r2SCAN meta-GGA run on Ba6NaCd2In3 (space group Immm), +1% biaxial strain in the (010) plane finished: longest Na bond length in the first coordination shell = 4.264 angstrom, strain perpendicular to the (010) plane = -0.928 %